Calculated properties

Ca2In3GaTe8 [Pm], +3.6% biaxial strain in the (010) plane / PET-OMat-S (machine-learned potential) / average volume per atom 36.5 Å3/atom